1. Ni2Al3 [P-3m1], interstitial N, another low site, N next to 4 Al and 1 Ni, 1.58 Å from the nearest ideal Ni site: PBEsol on rescaled r2SCAN geometries (remark: not checked against measurements; the lowest interstitial has a host atom off its site, which may take a high barrier to reach) energy relative to r2SCAN's most stable site (N next to 4 Al, host Ni displaced off the lattice sites), without zero-point energy 0.04 eV
2. RhAl [Pm-3m], interstitial He, another low site, He next to 1 Al, 1.05 Å from the nearest ideal Al site: r2SCAN meta-GGA (remark: not checked against measurements) relative energy E_rel with respect to the site most favoured by r2SCAN (He with 1 Al and 1 Rh neighbours, no zero-point correction) 0.02 eV